| compound | case | method | remark | solution energy with bulk copper as the reference state [eV] | solution energy relative to a free Cu atom [eV] |
|---|---|---|---|---|---|
| Cu atom dissolved interstitially in amorphous HfSiO4 | charge state +2, E_F at midgap, averaged over the lowest-energy site of each cell | PBEsol on r2SCAN geometries | not checked against measurements; a learned potential made the glass | 2.24 | -1.83 |